First-principles data

formula & symmetry & system & theory & remark & bulk modulus [GPa] \\
\hline
AsRh$_{4}$Sb$_{3}$Se$_{4}$ & R3 & - & SevenNet-l3i5+D3(BJ) (machine-learned potential) & - & 123 \\
cesium calcium antimonide CsCaSb & P4/nmm & - & PET-OMat-S+D3(BJ) (machine-learned potential) & - & 19 \\
orthorhombic Cd2Hg2SSeTe2 & Amm2, orthorhombic & - & PBEsol & - & 47 \\
La$_{6}$Zn$_{4}$AlGa intermetallic & I4/mmm & - & PBEsol & - & 53 \\
LiTaIrIn intermetallic & F$\bar{4}$3m & - & PBEsol & - & 179 \\
BaCaTi2O6 & R3 & - & rigid-ion Morse (force field) & - & 123 \\
Na2HgSiSSe3 & Cm & - & PBEsol & - & 29 \\
magnesium lead tin sulfide Mg$_{2}$Pb$_{2}$SnS$_{5}$ & R3m & - & MACE-MPA-0 (machine-learned potential) & - & 57 \\
Cd$_{2}$HgSeTe$_{2}$ & P3m1 & - & PET-OMAD-S (machine-learned potential) & - & 43 \\
C$_{4}$HfSi$_{3}$ & P$\bar{4}$m2 & - & PET-MAD-S 1.6 (machine-learned potential) & doubtful: the cell is unstable against strain in DFT & 194 \\
HfNi$_{2}$Cu intermetallic & I4/mmm & - & PBEsol & - & 185 \\
W$_{2}$V$_{3}$ intermetallic & Fmmm & - & PBEsol & - & 243 \\
RhPdCuAl intermetallic & F$\bar{4}$3m & - & PET-OMAD-S (machine-learned potential) & - & 180 \\
Ga2AlAs3 & P31m & - & PET-OMat-S (machine-learned potential) & - & 62 \\
magnesium scandium boride MgScB$_{4}$ & Pmma & superlattice with a 2 + 2 repeat & PET-MAD-S 1.6 (machine-learned potential) & - & 143 \\
scandium gallium silicide Sc$_{4}$Ga$_{5}$Si$_{3}$ & Cm & - & PET-OMAD-S (machine-learned potential) & - & 81 \\
CuGa3P2Te2 & P-4m2 & - & MACE-MPA-0 (machine-learned potential) & - & 61 \\
ScHf$_{4}$Ti intermetallic & Amm2 & - & HSE06 & - & 101 \\
Sc$_{2}$RuPd intermetallic & P4/mmm & - & PBEsol & - & 142 \\
LuRhAu$_{2}$ intermetallic & P4/mmm & - & PET-OMat-S (machine-learned potential) & - & 138 \\
LuCuOS & R-3m & - & PBEsol & - & 131 \\
ZrVNiSi3 & Amm2 & - & HSEsol & - & 161 \\
HgSe$_{2}$Sn$_{2}$Te & P3m1 & - & PET-OMAD-S (machine-learned potential) & - & 52 \\
Nb$_{2}$CrZn intermetallic & P4/mmm & - & PET-OMat-S (machine-learned potential) & - & 158 \\
tantalum niobium tungsten carbide Ta$_{2}$NbW$_{3}$C$_{4}$ & Pm & - & PBEsol & - & 322 \\
zinc nitride Zn$_{2}$N & Pnnm & - & PET-OMat-S (machine-learned potential) & - & 106 \\
yttrium nickel zinc silicide YNiZnSi$_{2}$ & I$\bar{4}$m2 & - & PBEsol & - & 129 \\
Pt$_{3}$Hg$_{2}$ intermetallic & P$\bar{3}$m1 & - & HSE06 & - & 172 \\
barium strontium calcium arsenide BaSrCaAs$_{2}$ & Cmc2$_{1}$ & - & PBEsol & - & 32 \\
monoclinic CoCu2Mg2Zn & C2/m, monoclinic & - & PET-OMat-S (machine-learned potential) & - & 91 \\
yttrium manganese nickel germanide Y$_{2}$MnNi$_{3}$Ge$_{4}$ & C222 & - & PBEsol & - & 135 \\
Ba2Cu2HfS5 & C2/m & - & PBEsol & - & 63 \\